[DFT-HSE06] c-Si, Al-vacancy complex (V(Si)–Al(Si)) (remark: shallow levels aren't counted): highest stable charge = 1 e, lowest stable charge = -2 e
[DFT-HSE06] alpha-GaN, Ga monovacancy adjacent to Be replacing Ga (V(Ga)–Be(Ga)) (remark: Be_Ga–v_Ga(+2) can rearrange into a lower defect; the host may rearrange around Be_Ga–v_Ga(+2); Be_Ga–v_Ga can rearrange into a lower defect; shallow levels aren't counted): highest stable charge = 2 e
[DFT-HSE06] monoclinic HfO2 (P21/c), C on O's site next to W on Hf's site (remark: the host may rearrange around C_O–W_Hf(+8); C_O–W_Hf(+8) may not be converged; C_O–W_Hf can rearrange into a lower defect; shallow levels aren't counted): highest stable charge = 8 e
[DFT-HSE06] 4H-SiC (P6_3mc, hexagonal), Si-on-C antisite defect adjacent to As replacing Si (Si(C)–As(Si)) (remark: As_Si–Si_C(+1) can rearrange into a lower defect; As_Si–Si_C can rearrange into a lower defect; shallow levels aren't counted): highest stable charge = 1 e
[DFT-HSE06] beta-Si3N4 (P63/m), vacancy of N next to a vacancy of Si (remark: shallow levels aren't counted): highest stable charge = 2 e, lowest stable charge = -3 e
[DFT-HSE06] HfZrO4 (Pc), Al on Zr's site next to interstitial H, an ordered alloy (remark: shallow levels aren't counted): highest stable charge = 1 e, lowest stable charge = -2 e
[DFT-HSE06] rutile TiO2 (P42/mnm), Ga on Ti's site next to interstitial H (remark: sensitive to the host's soft mode; shallow levels aren't counted): highest stable charge = 0 e, lowest stable charge = -1 e
[DFT-HSE06] α-Al2O3 (R-3c, rhombohedral), O monovacancy adjacent to Cl replacing O (V(O)–Cl(O)) (remark: shallow levels aren't counted): highest stable charge = 3 e
[DFT-HSE06] β-Ga2O3 (C2/m, monoclinic), Ga monovacancy adjacent to Sn replacing Ga (V(Ga)–Sn(Ga)) (remark: Sn_Ga–v_Ga(+2) can rearrange into a lower defect; the host may rearrange around Sn_Ga–v_Ga(+2); Sn_Ga–v_Ga can rearrange into a lower defect; shallow levels aren't counted): highest stable charge = 2 e
[DFT-HSE06] bixbyite In2O3, Mg replacing In adjacent to Al replacing In (Mg(In)–Al(In)) (remark: the host may rearrange around Al_In–Mg_In(+2); shallow levels aren't counted): highest stable charge = 2 e
[DFT-HSE06] cubic diamond (C), substitutional P atom adjacent to a substitutional Al atom (P(C)–Al(C)) (remark: shallow levels aren't counted): highest stable charge = 2 e, lowest stable charge = -2 e
[DFT-HSE06] h-BN (P63/mmc), Be on B's site next to N on B's site (remark: shallow levels aren't counted): highest stable charge = 1 e, lowest stable charge = -1 e
[DFT-HSE06] alpha-quartz SiO2 (P3221), Zr on Si's site next to interstitial Cu (remark: shallow levels aren't counted): highest stable charge = 2 e
[DFT-HSE06] wurtzite AlN (P6_3mc, hexagonal), N monovacancy adjacent to Hf replacing Al (V(N)–Hf(Al)) (remark: shallow levels aren't counted): highest stable charge = 3 e, lowest stable charge = -2 e